Pnnm NiSb2(010) on R-3c TeO3(01-12), fit 2 by r2SCAN+rVV10 with HSE06 band edges (remark: this method failed a lab check: a barrier's change between two metals on one substrate) -> Schottky barrier Φn 0.0126 eV, Schottky barrier Φp 3.13 eV
bilayer with MoSTe on top of WSe2 by r2SCAN+rVV10 with HSE06 band edges (remark: this method failed a lab check: barrier for holes) -> band offset VBM(WSe2) − VBM(MoSTe) -0.438 eV
film of a-Ga0.8Zr0.2O1.6 on GaN by r2SCAN with hybrid band edges (remark: a learned potential made the glass; this method failed a lab check: barrier for electrons) -> conduction band offset (Ga0.8Zr0.2O1.6 relative to GaN) 0.694 eV
CaTe(100) (Fm-3m) covered by Co2Si(100) (Pnma) by r2SCAN+rVV10 with HSE06 band edges (remark: this method failed a lab check: a barrier's change between two metals on one substrate) -> Schottky barrier Φn 0.615 eV, Schottky barrier Φp 1.41 eV